First-principles data

Calculations on CdBeF4 (I41/a) (temperature: 300) with r2SCAN yield a four-phonon contribution to the total scattering rate of heat-carrying phonons at room temperature (BTE, r2SCAN) of 9 % and a mean free path above which phonons carry half of the heat at room temperature (Boltzmann transport, r²SCAN) of 15.4 nm.
With r2SCAN, we obtain for LaNi2Sb2 (I4/mmm) a net spin moment of 0.00 μB per atom.
Calculations on La2Al2Br (P63/mmc) with r2SCAN yield an electrical resistivity of a square nanowire 8 nm wide at room temperature (r2SCAN) of 42.8 uOhm cm.
With r2SCAN+rVV10, we obtain for LaCuSe2 (P21/c) a formation energy from the elements of -1.55 eV/atom.